crystal  case  functional  remark  integrated IR absorption intensity per cell, polarised along the surface normal [km/mol]
α-cristobalite SiO₂(101) with a single-silanol density of 4.9 nm⁻²  band of the bend of OH bonded to Hf and Si (the lower in wavenumber of 2 such; one mode per cell) at the reacting site before the step Hf-O-H* + ZnEt2 → Hf-O-ZnEt* + C2H6 (earlier: HfCl4 binds at O-H and loses Cl as HCl, then H2O replaces the grafted group's Cl with OH, releasing HCl (three times)), cell area 1.6 nm²  rev-vdW-DF2  not checked against measurements; less sure, as it couples to atoms that were held  27